{"compound": "SnCo8Ge", "space_group": "#12", "method": "DFT-r2SCAN", "average distance from the Co site to its 11 nearest neighbors [Å]": 2.562}